[scalar-relativistic LDA] pair of neutral Ne and Ge atoms in vacuum, lowest electronic state found, relative to the separate atoms (remark: not checked against measurements): interaction energy at a separation of 1 Å = 47.75 eV, interaction energy at a separation of 1.1 Å = 28.76 eV, interaction energy at a separation of 1.2 Å = 17.61 eV, interaction energy at a separation of 1.3 Å = 10.95 eV, interaction energy at a separation of 1.4 Å = 6.906 eV, interaction energy at a separation of 1.5 Å = 4.391 eV
[ωB97M-V//ωB97X-D3(BJ)] loss of F⁺ from gas-phase RuOF₃⁺ leaving neutral RuOF₂ (remark: not checked against measurements): 0 K dissociation energy = 9.21 eV
[CCSD(T)//ωB97X-D3(BJ)] dissociative (e,2e) reaction of gas-phase CoOCl₂ leading to neutral CoCl₂ and the O⁺ ion (remark: not checked against measurements; a large triples correction): reaction threshold energy from thermochemistry at 0 K = 15.51 eV
[ωB97M-V//ωB97X-D3(BJ)] loss of Cl⁺ from gas-phase AlCl(OH₂)⁺ leaving neutral Al(OH₂) (remark: not checked against measurements; a structure keeps a stray imaginary mode): 0 K dissociation energy = 10.58 eV
[r2SCAN+rVV10] amorphous InGaZnO₄ with an OH coverage of 6.9 nm⁻², etch step *In + *OH + HI(g) → *In-I + H2O(g) (HI turning OH into H2O, with its I going to In), 1.16 nm² cell (remark: not checked against measurements; a better way to the gas may need less; one patch of a glass that a learned potential made; the surface is metastable, as it has a lower form): E_des of the gaseous product = 0.55 eV
[transition-state theory on ωB97M-V//r2SCAN+rVV10] clean AlN(10-10), reaction SiH4(g) → SiH3* + H* (dissociative adsorption; SiH3 goes to the Al atom and H to the N atom) at two top atoms that surface each other across a trough (bare Al and bare N), 1.23 nm² cell (remark: r2SCAN+rVV10 missed its lab check on barriers): log10 r (r in s⁻¹ per free site), from the gas phase at 1 Torr and 1100 °C = 2.4, log10 r (r in s⁻¹ per free site), from the gas phase at 1 Torr and 1350 °C = 2.7, log10 r (r in s⁻¹ per free site), from the gas phase at 1 Torr and 1600 °C = 2.9, base-10 logarithm of the rate constant (s⁻¹) at 1100 °C, with the adsorbed state as the initial state = 9.6, base-10 logarithm of the rate constant (s⁻¹) at 1350 °C, with the adsorbed state as the initial state = 10.1, base-10 logarithm of the rate constant (s⁻¹) at 1600 °C, with the adsorbed state as the initial state = 10.4
[DD-RSH-CAM] cubic GaAs, cobalt at the gallium position (remark: spin-orbit coupling matters here, and is left out; may be too deep; less sure for a partly filled d or f shell; this method missed its lab check): (-1/0) CTL above the VBM = 0.17 eV, (-1/0) CTL below the CBM = 1.40 eV [experiment: GaAs (F-43m): defect level above the valence band = 0.16 eV (for Co, 300 K, deep acceptor), defect level above the valence band = 0.16 eV (for Co, single acceptor (0/-))]
[scalar-relativistic r2SCAN] pair of neutral Al and S atoms in vacuum, lowest electronic state found, positive if the S end is positive: dipole moment at R = 1.5 Å = -2.24 D, dipole moment at R = 1.6 Å = -2.61 D, dipole moment at R = 1.8 Å = -3.26 D